Calculated properties

Formula & Symmetry & Theory & Result \\
\hline
Na$_{2}$CaP$_{4}$O$_{12}$ & #125 & r²SCAN & electron density of states mass 0.52 m_e; effective density of conduction states at 300 K 9.3e+18 per cm³; distance to the next conduction band 1.33 eV; hole mass 2.1 m_e; hole density of states mass 1.9 m_e; effective density of valence states at 300 K 6.5e+19 per cm³ \\
MnInF$_{5}$ & #15 & r2SCAN+U & electron density of states mass 0.54 m_e; effective density of conduction states at 300 K 9.9e+18 per cm³; distance to the next conduction band of its spin 2.65 eV; hole mass 6.9 m_e; hole density of states mass 8.8 m_e; effective density of valence states at 300 K 6.5e+20 per cm³ \\
CsPdH & #63 & r2SCAN+rVV10 & electron density of states mass 1.8 m_e; effective density of conduction states at 300 K 5.9e+19 per cm³; distance to the next conduction band 1.38 eV; hole mass 1.7 m_e; hole density of states mass 13 m_e; effective density of valence states at 300 K 1.2e+21 per cm³ \\
Mg5TiO4(BO3)2 & Pmc21 & r²SCAN & electron density of states mass 11 m_e; effective density of conduction states at 300 K 9e+20 per cm³; distance to the next conduction band 0.00 eV; hole mass 2.3 m_e; hole density of states mass 6.3 m_e; effective density of valence states at 300 K 4e+20 per cm³ \\
RaU(PO$_{4}$)$_{2}$ & #15 & r2SCAN+U & electron density of states mass 20 m_e; effective density of conduction states at 300 K 2.3e+21 per cm³; distance to the next conduction band of its spin 0.00 eV; distance to the conduction bottom of the other spin 1.03 eV; hole mass 21 m_e; hole density of states mass 9.0 m_e \\
RbCeNiS$_{3}$ & #63 & r2SCAN+rVV10 & electron density of states mass 7.8 m_e; effective density of conduction states at 300 K 5.5e+20 per cm³; distance to the next conduction band of its spin 0.00 eV; hole mass 8.0 m_e; hole density of states mass 10 m_e; effective density of valence states at 300 K 8.4e+20 per cm³ \\
C$_{24}$H$_{28}$Co$_{2}$ & #2 & r2SCAN+rVV10 & electron density of states mass 12 m_e; effective density of conduction states at 300 K 9.9e+20 per cm³; distance to the next conduction band of its spin 0.46 eV; hole mass 22 m_e; hole density of states mass 13 m_e; effective density of valence states at 300 K 1.2e+21 per cm³ \\
Ba2CuO2I & P21/m & r2SCAN+rVV10 & electron density of states mass 1.8 m_e; effective density of conduction states at 300 K 6.2e+19 per cm³; distance to the next conduction band 0.00 eV; hole mass 17 m_e; hole density of states mass 15 m_e; effective density of valence states at 300 K 1.4e+21 per cm³ \\
vanadomalayaite (CaVSiO$_{5}$) & - & r2SCAN+U & electron density of states mass 7.4 m_e; effective density of conduction states at 300 K 5e+20 per cm³; distance to the next conduction band of its spin 0.00 eV; hole mass 5.1 m_e; hole density of states mass 6.6 m_e; effective density of valence states at 300 K 4.3e+20 per cm³ \\
Cs$_{3}$(HSeO$_{4}$)(SeO$_{4}$) & #11 & r²SCAN & electron density of states mass 0.61 m_e; effective density of conduction states at 300 K 1.2e+19 per cm³; distance to the next conduction band 0.61 eV; hole density of states mass 32 m_e; effective density of valence states at 300 K 4.6e+21 per cm³; distance to the next valence band 0.00 eV \\
SnTe$_{2}$ & #122 & r2SCAN+rVV10 & electron density of states mass 0.61 m_e; effective density of conduction states at 300 K 1.2e+19 per cm³; distance to the next conduction band 0.00 eV; hole mass 0.54 m_e; hole density of states mass 0.61 m_e; effective density of valence states at 300 K 1.2e+19 per cm³ \\
C$_{12}$H$_{16}$O$_{7}$ & #2 & r2SCAN+rVV10 & electron density of states mass 8.6 m_e; effective density of conduction states at 300 K 6.3e+20 per cm³; distance to the next conduction band 0.05 eV; hole density of states mass 17 m_e; effective density of valence states at 300 K 1.7e+21 per cm³; distance to the next valence band 0.15 eV \\
Cu$_{3}$Ni(OH)$_{6}$Br$_{2}$ & #166 & r2SCAN+U & electron density of states mass 11 m_e; effective density of conduction states at 300 K 9.5e+20 per cm³; distance to the next conduction band of its spin 0.16 eV; hole mass 4.8 m_e; hole density of states mass 8.0 m_e; effective density of valence states at 300 K 5.7e+20 per cm³ \\
Cu$_{2}$GaAlSe$_{2}$S$_{2}$ & #5 & r²SCAN & electron density of states mass 0.18 m_e; effective density of conduction states at 300 K 2e+18 per cm³; distance to the next conduction band 0.89 eV; hole mass 1.0 m_e; hole density of states mass 1.2 m_e; effective density of valence states at 300 K 3.2e+19 per cm³ \\
LiGeNbO$_{5}$ & #62 & r²SCAN & electron density of states mass 6.9 m_e; effective density of conduction states at 300 K 4.6e+20 per cm³; distance to the next conduction band 0.00 eV; hole mass 3.1 m_e; hole density of states mass 4.8 m_e; effective density of valence states at 300 K 2.6e+20 per cm³ \\
C$_{9}$H$_{23}$N$_{3}$Si & #2 & r2SCAN+rVV10 & electron density of states mass 1.1 m_e; effective density of conduction states at 300 K 3.1e+19 per cm³; distance to the next conduction band 0.66 eV; hole mass 6.5 m_e; hole density of states mass 6.5 m_e; effective density of valence states at 300 K 4.2e+20 per cm³ \\